Simulation summary

YCu3S3 (R-3) / r2SCAN meta-GGA / average atomic basin volume of yttrium from Bader analysis 14.0 Å^3 / average atomic basin volume of copper from Bader analysis 12.8 Å^3 / average atomic basin volume of sulfur from Bader analysis 23.3 Å^3
rhombohedral intermetallic Y₁₆Mg₃Ir₄Al (R3m) / r2SCAN meta-GGA / occupation n_4d per Y atom 2.1 / EF-referenced center of mass of the occupied Y 4d partial DOS -1.54 eV / occupation n_5d per Ir atom 8.1 / EF-referenced center of mass of the occupied Ir 5d partial DOS -2.77 eV / occupation n_3p per Al atom 2.9 / EF-referenced center of mass of the occupied Al 3p partial DOS -1.73 eV
tetragonal intermetallic CoRu₃Ga₄ (P4/mmm) / r2SCAN meta-GGA / nearest-neighbour Co–Ga distance 2.52 Å / nearest-neighbour Ru–Ga distance 2.57 Å
hexagonal Na₃Sr₃AlP₄ (sodium strontium aluminum phosphide) (P6₃mc) / r2SCAN+rVV10 / nearest-neighbour Al–P distance 2.41 Å / nearest-neighbour Na–P distance 2.88 Å / nearest-neighbour Sr–P distance 3.10 Å
MgRhPd2B (P4/mmm) / r2SCAN meta-GGA / −Re(ε)/Im(ε) at a wavelength of 633 nm 0.02 / solar energy absorption of an opaque layer 39 % / luminous transmittance of a 10 nm thick film 15 % / width of the photon-energy range with hyperbolic dispersion 0.00 eV / mean imaginary dielectric constant ε₂ due to interband transitions at wavelengths of 800 to 2500 nm 36
Ni2RuAl3 (P4/mmm) / r2SCAN meta-GGA / occupation n_3d per Ni atom 8.9 / EF-referenced center of mass of the occupied Ni 3d partial DOS -2.36 eV / occupation n_4d per Ru atom 7.7 / EF-referenced center of mass of the occupied Ru 4d partial DOS -2.48 eV / occupation n_3p per Al atom 2.2 / EF-referenced center of mass of the occupied Al 3p partial DOS -4.35 eV
Mn2ZrF8 (I-4) / r2SCAN+U / density of states effective mass for electrons 13 m_0 / effective conduction band density of states (300 K) 1.2e+21 cm^-3 / energy difference from the first conduction band to the next with the same spin 0.03 eV / hole effective mass 10 m_0 / valence band DOS mass 27 m_0 / Nv at 300 K 3.6e+21 cm^-3
monoclinic La₄NSe₂S (P2/m) / r2SCAN+rVV10 / DOS at the Fermi level 0.44 per eV per atom
monoclinic Tl₂TcI₂Br₄ (C2/m) / HSE06 hybrid DFT / calculated energy band gap 2.0 eV
Mo5Al (C2/m) / r2SCAN meta-GGA / unscreened Drude plasma frequency ħω_p 3.71 eV / smallest eigenvalue of the unscreened plasma frequency tensor 3.51 eV / lowest plasmon energy ħω_pl 23.35 eV / solar energy absorption of an opaque layer 37 % / luminous transmittance of a 10 nm thick film 13 % / width of the photon-energy range with hyperbolic dispersion 0.00 eV
LiAg3O2 (Ibam) / r2SCAN meta-GGA / conduction-band effective mass along b 1.1 m_0 / electron effective mass along a 1.1 m_0 / effective electron mass in the c direction 1.3 m_0
trigonal RbCoTeO₆ (P312) / r2SCAN+U / Co local moment 1.61 μB / O local moment 0.04 μB
orthorhombic Na₃Eu₂(BO₃)₃ (Amm2) / HSE06 hybrid DFT / calculated energy band gap 3.1 eV
C6H8N2O4 (P21/c) / r2SCAN+rVV10 shifted to the HSE06 gap / E_onset (direct absorption, α = 1/μm) 4.92 eV / calculated energy difference ΔE (absorption onset minus band gap) 0.33 eV / E_onset (direct absorption, α = 10/μm) 5.35 eV / optical absorption coefficient for vertical transitions at a wavelength of 589 nm 0.00 per μm / ideal solar cell efficiency for a 0.5 μm thick absorber with direct absorption only 0.0 %
monoclinic RbKAgAs (rubidium potassium silver arsenide) (P2₁/m) / r2SCAN+rVV10 / principal component of the electric field gradient at the rubidium site -3.26 ×10²¹ V/m² / ηQ(Rb) 0.28 / magnitude of the Rb quadrupole coupling constant 10.5 MHz / maximum rubidium nuclear quadrupole resonance (NQR) frequency 5.33 MHz / principal component of the electric field gradient at the potassium site -0.97 ×10²¹ V/m² / ηQ(K) 0.61
monoclinic Cu₈Al₂Si (copper aluminum silicide) (C2/m) / r2SCAN meta-GGA / Cu 3d partial density of states at the Fermi level per eV per Cu atom 0.085 / Al 3p partial density of states at the Fermi level per eV per Al atom 0.34 / Si 3p partial density of states at the Fermi level per eV per Si atom 0.47
triclinic C₇H₁₀Al₃FNO₁₂P₃ (P1̄) / r2SCAN+rVV10 / me* (6° from [100]) 45 m_0
trigonal Ba₂OClF (P3m1) / r2SCAN + SOC / VB spin splitting 5 meV / spin-splitting coefficient αVB 0.08 eV Å / conduction-band spin splitting 0.00 meV
orthorhombic intermetallic Nb₃W₂Mo (Cmmm) / r2SCAN meta-GGA / density of states at the Fermi level with spin-orbit coupling 0.55 per eV per atom
tetragonal intermetallic Y₂Sn₃ (P4/m) / r2SCAN meta-GGA / imaginary part of the interband dielectric function at 3 eV 13 / imaginary part of the interband dielectric function at 5 eV 7.4
tetragonal Sr₂MnRh₄Sb₃ (strontium manganese rhodium antimonide) (P4̄m2) / r2SCAN meta-GGA / density of states at the Fermi level with spin-orbit coupling 0.54 per eV per atom
monoclinic CsGaCr₂O₈ (cesium gallium chromium oxide) (C2/m) / r2SCAN meta-GGA / magnitude of the Ga quadrupole coupling constant 4.55 MHz / maximum gallium nuclear quadrupole resonance (NQR) frequency 2.38 MHz / principal component of the electric field gradient at the chromium site 0.73 ×10²¹ V/m² / ηQ(Cr) 0.31 / magnitude of the Cr quadrupole coupling constant 2.64 MHz / maximum chromium nuclear quadrupole resonance (NQR) frequency 1.34 MHz
MgNi9Sb2 (P4/mmm) / r2SCAN meta-GGA / shear modulus μ 85.2 GPa / modulus of elasticity in tension 220 GPa / transverse contraction ratio 0.29 / theoretical density 8.97 g/cm³ / bulk modulus (K) 173 GPa / elastic anisotropy (universal index) 0.32
BaAg2NiF6 (P21/c) / r2SCAN+U shifted to the HSE06 gap / refractive index (589 nm, 17° from c) 1.64 / refractive index for 589 nm light polarised at an angle of 16° to the a-axis 1.65 / index of refraction along b at a wavelength of 589 nm 1.65